DFT results

According to SevenNet-l3i5 (machine-learned potential), tetragonal CaLaYAg [#99] has a formation energy per atom of -0.16 eV/atom.
At the HSE06 level, NaScGe2O6 pyroxene shows a formation energy per atom of -2.32 eV/atom.